Computed values

## shorted capacitor of wurtzite Al0.67Sc0.33N (0001) on Mo(110) and under Ti-ended TiN(111), 8 cation planes thick, ordered alloy with zigzag chains of the rarer cation, bcc Mo and rock-salt TiN strained to fit the film, abrupt single-domain model
r²SCAN+rVV10 results
remark: not checked against measurements
lower principal strain of the bottom electrode to fit the film (positive if tensile): -4.3 %
higher principal strain of the bottom electrode to fit the film (positive if tensile): 3.6 %
lower principal strain of the top electrode to fit the film (positive if tensile): -5.6 %
higher principal strain of the top electrode to fit the film (positive if tensile): -5.1 %